Calculated properties

We ran r²SCAN on monoclinic Y₂Pd₃Al₉ (space group C2/c, monoclinic) and found that its states at the Fermi level is 0.44 per eV per atom.